{"formula": "Au6Ba2GaZn", "sg": "R-3m", "case": "Al_Ga defect, 1/4 substitution", "xc": "r²SCAN+SOC", "remark": "doubtful: it includes the strain energy of another functional's geometry", "energy of substitution [eV]": -0.4}
{"formula": "B2Fe2La3N3", "sg": "I4/mmm", "xc": "PBEsol+DMFT", "largest persistent d-electron local moment in the paramagnet [μ_B]": 1.493, "maximum instantaneous local moment of a d shell [μ_B]": 2.232, "ratio of the quasiparticle effective mass to the band mass": 3.855}
{"formula": "Sc4ZrNi2Bi", "sg": "Fmmm", "case": "Sb substituting for Bi, 1 in 4", "xc": "optB86b-vdW", "mean density of states in a window of roughly ±0.4 eV centred on EF [states/eV per atom]": 1.117}
{"formula": "CrMnO8Sb2", "sg": "Cmmm", "xc": "PET-OMat-S (machine-learned potential)", "remark": "not the ground state", "average volume per atom [A^3/atom]": 12}
{"formula": "Sr2Ag", "sg": "I4/mcm", "case": "(101) surface, 13.2 Å film", "xc": "r2SCAN", "mean density of states in a window of roughly ±0.2 eV centred on EF [states/eV per atom]": 0.802}
{"formula": "MgZnO2", "sg": "C222", "case": "neutral Zn vacancy (site 1 of 2), 24-atom cell, from the pure elements", "xc": "LAK", "remark": "doubtful: it includes the strain energy of another functional's geometry", "formation energy E_f [eV]": 6.4}
{"formula": "BiO2Zr2", "sg": "I4/mmm", "case": "neutral V_Bi defect, pure-element reservoirs, 25-atom supercell", "xc": "rSCAN", "remark": "doubtful: it includes the strain energy of another functional's geometry", "formation energy E_f [eV]": 2.2}
{"formula": "Al6PSb5", "sg": "Pmm2", "xc": "MACE-MPA-0+D3(BJ) (machine-learned potential)", "average volume per atom [A^3/atom]": 27}
{"formula": "inverse perovskite InNTi3", "case": "Rh_Ti defect, 1/24 substitution", "xc": "optPBE-vdW", "remark": "doubtful: it includes the strain energy of another functional's geometry", "energy of substitution [eV]": 1.0}
{"formula": "CN2Na2", "sg": "C2/m", "xc": "HSE06", "enthalpy of formation [eV per atom]": -0.5}
{"formula": "Mg4ScSe5", "sg": "I4/mmm", "case": "(110) surface, 10.8 Å film", "xc": "rev-vdW-DF2", "mean density of states in a window of roughly ±0.2 eV centred on EF [states/eV per atom]": 0.326}
{"formula": "Pt2Ge", "sg": "I4/mmm", "case": "neutral Ge vacancy, 24-atom cell, Ge-rich", "xc": "HSE06", "remark": "doubtful: it includes the strain energy of another functional's geometry", "formation energy E_f [eV]": 3.0}
{"formula": "Hf2ZrCoCu2Al3", "sg": "Amm2", "xc": "r²SCAN+rVV10", "remark": "doubtful: it includes the strain energy of another functional's geometry", "enthalpy of formation [eV per atom]": -0.5}
{"formula": "CuLa3Pd8", "sg": "Cm", "case": "neutral V_Pd defect (site 1 of 4), pure-element reservoirs, 36-atom supercell", "xc": "r²SCAN+SOC", "remark": "doubtful: it includes the strain energy of another functional's geometry", "formation energy E_f [eV]": 1.4}
{"formula": "BaGe7P12", "sg": "R-3", "xc": "SevenNet-l3i5 (machine-learned potential)", "average volume per atom [A^3/atom]": 22}
{"formula": "Ni4Ti3", "sg": "R-3", "case": "Rh_Ni defect (14-fold site), 1/16 substitution", "xc": "r2SCAN", "energy of substitution [eV]": -1.0}